r2SCAN+D3(BJ)-ATM gives W incorporated on the Ga sublattice in β-gallium monoselenide [P63/mmc] (sublattice concentration 1/16) a total magnetic moment per cell of 1 μB and a largest on-site spin moment of 0.706 μB. r2SCAN+D3(BJ)-ATM gives Cu incorporated on the Zn sublattice in O4Sc2Zn [Fd-3m] (sublattice concentration 1/4) a total magnetic moment per cell of 1 μB and a largest on-site spin moment of 0.721 μB.